First-principles data

When stishovite (silica) is calculated with PBE, the energy relative to the I-42d structure is 196.0 meV/atom.